Computed values

| Compound | Case | Functional | Remark | Core-level Ru 3d5/2 binding-energy shift (relative to the substrate's own line) [eV] |
|---|---|---|---|---|
| clean (110) surface of RuAl | surface Ru atom (bonded to 6 Al and 4 Ru, and to C of the adsorbate; 0.1 Å above the adsorbate-free surface's top heavy atom; one of 2 alike) beside reacted ZnMe2 (split into CH3Zn (on Ru) and CH3 (on Al and Ru)), coverage 1.00 per nm² | PBEsol ΔSCF on r2SCAN+rVV10 geometries | its lab check passed, but had no case like this; other products may be lower | 0.10 |